First-principles data

Crystal	System	Functional	Stretched O-C bond length in the TS geometry (bond breaking) [Å]	abs(ν$_{imag}$) at the TS, rigid slab [cm⁻¹]	net Bader charge of the adsorbate at the transition state [e]	Zero-point vibrational energy correction to the forward reaction barrier [eV]
surface reaction HCOOH_ads → CHOH_ads + O_ads on single-crystal Ir(211)	-	rev-vdW-DF2	1.90	344	-0.53	-0.04
loss of one O atom from adsorbed HCOOH to the Ru(0001) surface, leaving CHOH* and O*, at a CO precoverage of 9.8 per nm²	simulation cell of 1.02 nm² in the surface plane	rev-vdW-DF2	1.67	302	-0.36	-0.06